Aurivillius-phase SrBi2Ta2O9 (Cmc21), Zn on Bi's site, in the growth that favours it most, with chemical potentials relative to the elements of -2.18 eV for Zn and -1.73 eV for Bi by r2SCAN with HSE06 band edges (remark: not checked against measurements) → formation energy in the +3 charge state with the Fermi level at the valence band maximum -0.31 eV, formation energy in the +2 charge state with the Fermi level at the valence band maximum 0.30 eV, formation energy in the +1 charge state with the Fermi level at the valence band maximum 1.37 eV, formation energy in the -1 charge state with the Fermi level at the valence band maximum 3.31 eV, defect formation enthalpy with the Fermi energy at midgap 1.43 eV
InAl7N8 (Cm), gold interstitial (Au_i), an ordered alloy, with chemical potentials relative to the elements of -0.94 eV for Au by r2SCAN with HSE06 band edges (remark: a lower state may be missing; an unsure finite-size correction; not checked against measurements) → formation energy in the +4 charge state with the Fermi level at the valence band maximum 5.38 eV, formation energy in the +3 charge state with the Fermi level at the valence band maximum 5.44 eV, formation energy in the +2 charge state with the Fermi level at the valence band maximum 5.76 eV
C-type Sc2O3, substitutional boron on the oxygen site (BO), in the growth that favours it most, with chemical potentials relative to the elements of -1.35 eV for B and -6.43 eV for O by r2SCAN with HSE06 band edges (remark: not checked against measurements) → formation energy in the +1 charge state with the Fermi level at the valence band maximum 0.37 eV
MgZnO2 (Pmc21), substitutional sodium on the zinc site (NaZn), an ordered alloy, in the growth that favours it most, with chemical potentials relative to the elements of -1.72 eV for Na and -2.18 eV for Zn by r2SCAN with HSE06 band edges (remark: the host itself is unstable; the chemical potentials are unsure; not checked against measurements) → formation energy in the +1 charge state with the Fermi level at the valence band maximum 2.64 eV, formation energy in the -1 charge state with the Fermi level at the valence band maximum 3.08 eV, defect formation enthalpy with the Fermi energy at midgap 1.14 eV
InAlP2 (P-4m2), interstitial W, in the growth that favours it most, with chemical potentials relative to the elements of -0.09 eV for W by r2SCAN with HSE06 band edges (remark: a lower state may be missing; not checked against measurements) → formation energy in the +2 charge state with the Fermi level at the valence band maximum 3.02 eV, formation energy in the +1 charge state with the Fermi level at the valence band maximum 3.74 eV, formation energy in the 0 charge state with the Fermi level at the valence band maximum 4.99 eV, formation energy in the -2 charge state with the Fermi level at the valence band maximum 9.97 eV, defect formation enthalpy with the Fermi energy at midgap 4.88 eV
Dy2O3 (Ia-3), gold interstitial (Au_i), in the growth that favours it most, with chemical potentials relative to the elements of 0 eV for Au by r2SCAN with HSE06 band edges (remark: a lower state may be missing; an unsure finite-size correction; the guest's 4f shell is frozen; not checked against measurements) → formation energy in the +4 charge state with the Fermi level at the valence band maximum -1.31 eV, formation energy in the +3 charge state with the Fermi level at the valence band maximum -0.98 eV
cubic SrTiO3 (Pm-3m), substitutional iridium on the titanium site (IrTi), in the growth that favours it most, with chemical potentials relative to the elements of -0.79 eV for Ir and -8.76 eV for Ti by r2SCAN with HSE06 band edges (remark: not converged with the cell's size; not checked against measurements) → formation energy in the +3 charge state with the Fermi level at the valence band maximum -3.99 eV
3R-MoS2, substitutional gadolinium on the molybdenum site (GdMo), in the growth that favours it most, with chemical potentials relative to the elements of -6.14 eV for Gd and -2.97 eV for Mo by r2SCAN+rVV10 with HSE06 band edges (remark: an unsure finite-size correction; the guest's 4f shell is frozen; not checked against measurements) → formation energy in the -3 charge state with the Fermi level at the valence band maximum 6.62 eV
Ga3AlP4 (P-43m), substitutional potassium on the gallium site (KGa), an ordered alloy, in the growth that favours it most, with chemical potentials relative to the elements of -0.84 eV for K and -0.66 eV for Ga by r2SCAN with HSE06 band edges (remark: not converged with the cell's size; the defect may not keep this charge in a larger cell; not checked against measurements) → formation energy in the +3 charge state with the Fermi level at the valence band maximum 4.87 eV
monoclinic As2Te3, substitutional potassium on the arsenic site (KAs), on the 4i site with 3 Te neighbours at a mean 2.67 Å, in the growth that favours it most, with chemical potentials relative to the elements of -2.15 eV for K and 0 eV for As by r2SCAN+rVV10 with HSE06 band edges (remark: a lower state may be missing; not converged with the cell's size; not checked against measurements) → formation energy in the 0 charge state with the Fermi level at the valence band maximum 1.30 eV
hafnon (HfSiO4), argon interstitial (Ar_i), in the growth that favours it most, with chemical potentials relative to the elements of 0 eV for Ar by r2SCAN with HSE06 band edges (remark: a lower state may be missing; the guest may have taken a host atom's site; not checked against measurements) → formation energy in the +2 charge state with the Fermi level at the valence band maximum 4.66 eV
wurtzite ZnO (P63mc), P on O's site, in the growth that favours it most, with chemical potentials relative to the elements of -0.73 eV for P and -3.28 eV for O by r2SCAN with HSE06 band edges (remark: not checked against measurements) → formation energy in the +2 charge state with the Fermi level at the valence band maximum 0.33 eV, formation energy in the +1 charge state with the Fermi level at the valence band maximum 1.28 eV
HfO2 (Pca21), interstitial Fe, with the pure elements as reservoirs by hybrid DFT (HSE06) (remark: a lower state may be missing; a hybrid suits this metal reservoir poorly; not checked against measurements) → formation energy in the 0 charge state with the Fermi level at the valence band maximum 4.83 eV, formation energy in the -1 charge state with the Fermi level at the valence band maximum 9.75 eV, formation energy in the -2 charge state with the Fermi level at the valence band maximum 15.23 eV
tetragonal PbTiO3, nitrogen interstitial (N_i), in the growth that favours it most, with chemical potentials relative to the elements of -1.03 eV for N by r2SCAN with HSE06 band edges (remark: a lower state may be missing; the defect may not keep this charge in a larger cell; not checked against measurements) → formation energy in the +4 charge state with the Fermi level at the valence band maximum 2.73 eV
MgAl2O4 spinel (Fd-3m), gold interstitial (Au_i), in the growth that favours it most, with chemical potentials relative to the elements of 0 eV for Au by r2SCAN with HSE06 band edges (remark: a lower state may be missing; not checked against measurements) → formation energy in the +2 charge state with the Fermi level at the valence band maximum 2.26 eV, formation energy in the +1 charge state with the Fermi level at the valence band maximum 4.03 eV, formation energy in the 0 charge state with the Fermi level at the valence band maximum 9.94 eV, formation energy in the -1 charge state with the Fermi level at the valence band maximum 14.97 eV, defect formation enthalpy with the Fermi energy at midgap 7.62 eV
Zn4SeS3 (P-43m), substitutional tin on the sulfur site (SnS), an ordered alloy, with the pure elements as reservoirs by hybrid DFT (HSE06) (remark: not checked against measurements) → formation energy in the -1 charge state with the Fermi level at the valence band maximum 6.97 eV, formation energy in the -2 charge state with the Fermi level at the valence band maximum 9.78 eV